When neutral H(i) in TaW2 [Fmmm] (W-rich limit, 36-atom supercell) is calculated with PET-MAD-S 1.6 (machine-learned potential), the E_form is 0.11 eV.

We ran PET-OMat-S+D3(BJ) (machine-learned potential) on neutral V(Al) (site 2 of 2) in InGaAlAs3 [P1] (24-site supercell, all Δμ = 0 relative to the elemental phases) and found that its E_form is 3.25 eV.